DFT results

According to r2SCAN, hexagonal La23ZrAl72 [P-6m2] has a magnetic moment per atom of 0.00 μB per atom.
At the r2SCAN+rVV10 level, rhombohedral La3O3Se [R-3] shows an E_f of -3.31 eV atom⁻¹.
According to the study of doping limits (r2SCAN+rVV10, against HSE06's band edges), AgZn2GaSe4 [I-42m] has an n-type doping limit below the CBM of 0.58 eV and a Fermi-level limit for hole doping, measured upward from the top of the valence band of 0.42 eV.
According to r2SCAN, tetragonal Mn3FeAl4 [P4/mmm] has a mean energy for a set of vacant lattice sites of 1.23 eV.